Simulation summary

Compound	Space group	System	Functional	Mean radial displacement of the defect's first coordination shell (positive outward) [Å]	Largest host-atom relaxation distance [Å]
InAlS2	I4/mcm	neutral S vacancy, 32-atom cell	r²SCAN	-0.224	0.228